Calculations on AuIn2La5 [Pbam, no. 55] with r²SCAN yield a mean Bader charge on lanthanum atoms of 1.06 e, a mean Bader charge on gold atoms of -1.98 e and a mean Bader charge on indium atoms of -1.67 e. Calculations on CsF6KTc [P-31c, no. 163] with r²SCAN shifted to the HSE06 gap yield a photon energy at which the direct absorption coefficient reaches 1 μm⁻¹ of 7.35 eV, a computed offset of the absorption onset above the band gap of 2.81 eV, a photon energy at which the direct absorption coefficient reaches 10 μm⁻¹ of 7.73 eV, a direct absorption coefficient at 589 nm of 0.00 per μm and an ideal solar cell efficiency η (thickness L = 0.5 μm, direct absorption) of 0.0 %.